The 10 O atoms (those within 4 Å of the defect) at interstitial H (charge -1; as H on metal; nearest metals In at 1.9 Å, In at 2.1 Å, In at 3.6 Å, In at 3.7 Å and In at 3.8 Å) in amorphous In-Zn-O with In:Zn = 2:1 was studied in r²SCAN (remark: not checked against measurements; a learned potential made the glass; usually not the lowest form at this charge; without the cell's charged background, about 0.2 eV higher per unit of positive charge), where its average defect-induced change in the initial-state O 1s binding energy of the same atoms equals -0.07 eV.

gaseous AsF5⁺ (doublet, in loosely held pieces, cation of: arsenic pentafluoride) was studied in ωB97X-D3(BJ), where its Hirshfeld charge on As equals 0.99 e, its lowest net atomic charge on F from Hirshfeld population analysis equals -0.02 e, its max. Hirshfeld charge on one F atom equals 0.08 e, its Hirshfeld atomic spin population of arsenic equals 0.00, its lowest Hirshfeld spin population among the fluorine atoms equals 0.00 and its maximum Hirshfeld net spin (α − β) at any one fluorine centre equals 1.